Simulation summary

Within MACE-MPA-0 (machine-learned potential), Ga3Al2P2Bi3 (space group R3m) is found to have a formation energy of -0.10 eV/atom.